DFT results

Al4 Cu1 Ir3 (space group P2/m, No. 10) by DFT (LDA) → DOS within ~0.2 eV of EF 0.349 states/eV per atom